Simulation summary

According to PET-OMAD-S (machine-learned potential), δ2-molybdenum mononitride ((0001)-plane biaxial strain: +1%) has an E_strain of 3.477 meV/atom and an average in-plane normal stress (+ tensile, − compressive) of 5.637 GPa.
According to PBE, InGaAlSb₃ [#156] (+1.5% biaxial strain in (0001), no Poisson relaxation) (remark: without LO-TO splitting) has an ω_max(Γ) of 295 cm⁻¹.